First-principles data

compound; symmetry; case; method; theoretical band gap [eV]
Zr3TiC2Pb2; P3m1, no. 156; -; PBEsol+DMFT; 0.00
La2ScInO6; P21/c; at 6 GPa; evGW0@r²SCAN; 6.25
CoGe4; P3121, no. 152; in the RuGe4 lattice; BEEF-vdW; 0.00
InGaAl2N3P; Imm2; -; LMBJ; 0.28
HfTa4C3N; Cm, no. 8; +1% uniaxial deformation along [100]; LDA (VWN); 0.00
tungsten(IV) sulfide; -; nanosheet, +0.5% in-plane biaxial strain; GFN1-xTB (tight binding); 2.07
chromium(VI) fluoride; R-3, no. 148; (11-20)-plane biaxial strain: +1.5%; r²SCANh; 2.71
Hg2Ge2SeS; Fmm2, no. 42; -; DFT-LDA; 0.00
tricesium hexafluoroscandate; Fm-3m, no. 225; -; DFT (PBEsol); 6.32
PbMg2SeTe2; Cm, no. 8; in the PbCd2SeTe2 lattice; r²SCANh; 2.26
InGa6Sb7; R3m, no. 160; -; HSE06 hybrid DFT; 0.43
TaW6Al; P4/mmm, no. 123; -; rSCAN; 0.00
LiNbIrGa; F-43m, no. 216; -; HSE12; 1.27
Ag2NiAu9; C2/m; -; DFT (PBEsol); 0.00
K2LiAg3V2O8; P-4, no. 81; (001)-plane biaxial strain: -1%; evGW0@PBEsol; 3.50
LiSc2BiO6; R3, no. 146; ordered, space group R3, 75% unlike pairs; HSE06 hybrid DFT; 3.93
rubidium lead trichloride; R-3c, no. 167; -; r²SCAN+SOC; 1.78
Ge2Sn3ZnO6; P4mm; -; DD-PBE0; 1.46
Sr2Ca2SbBiO; I4mm; -; M11-L; 1.54
In2Sn; Fm-3m, no. 225; in the In2Ge lattice; DFT (PBEsol); 0.00
gadolinium triiodide; -; nanosheet; DFT (PBEsol); 0.88
SnSi5C2; Pmm2, no. 25; under +1.8% shear between [010] and [100]; vdW-DF-cx; 0.00
Hf6PtAl2; P-62m, no. 189; +1.6% uniaxial deformation along [1-100]; MVS; 0.00
La12Zn3Al; P4/mmm, no. 123; -; r2SCAN meta-GGA; 0.00